Calculated properties

crystal & system & functional & remark & result \\
\hline
an O vacancy near the interface of SiO2 on Si(001) & 0.3 Å into the Si from interface 1 & DFT-HSE06 & one site in one model; one charge is only metastable; this method missed its lab check & E$_t$ − E$_v$ (+1/0), Si -2.79 eV \\
N vacancy near the Si$_3$N$_4$-on-Si(001) interface after O addition to the defect & 2.1 Å into the amorphous Si3N4 from interface 1 & TASK & one site in one model; includes a wider rearrangement of the stack; the defect moves or rebonds away from this site; the same calculation in HSE06 missed its lab check & E$_t$ − E$_v$ (+1/-1), Si 0.23 eV \\
P on Si's site with added H near the interface of Si2N2O on Si(001) & 3.5 Å into the Si from interface 1 & HISS & one site in one model; one charge is only metastable; includes a wider rearrangement of the stack; an unsure charge correction; the same calculation in HSE06 missed its lab check & E$_t$ − E$_v$ (+1/0), Si 1.64 eV \\
interstitial O near the interface of HfO$_2$/SiO$_2$ on Si(110) & 3.5 Å into the amorphous HfO2 from interface 3, the second interface of SiO2 with HfO2, bonded to 1 Hf + 1 Si at charge 0, bonded to 2 Hf + 1 Si at charge -2 & HISS & one site in one model; the defect moves or rebonds away from this site; its depth differs with its charge; the same calculation in HSE06 missed its lab check & E$_t$ − E$_v$ (0/-2), Si 0.18 eV \\
a Si vacancy with added 2 H near the interface of Si4O5N2 on Si(001) & 3.4 Å into the Si from interface 1 & HISS & one site in one model; one charge is only metastable; the same calculation in HSE06 missed its lab check & E$_t$ − E$_v$ (+2/+1), Si -0.18 eV; E$_t$ − E$_v$ (-1/-2), Si 1.70 eV \\
Ge vacancy near the interface of a pseudomorphic Ge layer grown on Si(001) & 5.1 Å into the Ge from interface 1, at a site bonded to 4 Ge & DFT-HSE06 & one site in one model; this method missed its lab check & E$_t$ − E$_v$ (-1/-2), Si 1.24 eV; trap level depth E$_c$ − E$_t$ for the -1/-2 transition, relative to E$_c$ of silicon -0.12 eV \\
O vacancy near the interface of Al$_2$O$_3$/SiO$_2$ on the (001) surface of Si & 1.4 Å into the amorphous SiO2 from interface 4, the lower (001) face of Si against SiO2, at a site bonded to 2 Si & TASK & one site in one model; a metastable level in HSE06; includes a wider rearrangement of the stack; the same calculation in HSE06 missed its lab check & E$_t$ − E$_v$ (+2/+1), Si 0.09 eV \\
O vacancy near the interface of ZrO$_2$/SiO$_2$ on the (001) surface of Si & 1.8 Å into the amorphous ZrO2 from interface 3, the second interface of SiO2 with ZrO2, at a site bonded to 3 Zr & TASK & one site in one model; the glass itself may hold the carrier; a lower structure may be missing; the same calculation in HSE06 missed its lab check & E$_t$ − E$_v$ (+2/+1), Si 0.83 eV \\